r²SCAN gives NiCr₃ (space group Pm-3m, cubic) (spin-unpolarized) a volume of 11.1 Å³/atom. r²SCAN gives Fe₂SeS₃ (space group P2₁, monoclinic) a volume of 13.9 Å³/atom.